Computed values

With RPBE//r²SCAN+rVV10, we obtain for the reaction Zr(OCH3)2* + CH3OH(g) → Zr(OCH3)3* + H* (on O) at a top Zr atom (originally bonded to 6 O) on clean (-111) facet of m-ZrO2 (1.33 nm² cell) (remark: not checked against measurements; a state may be metastable) a ΔE_uptake of the ligand of 0.04 eV.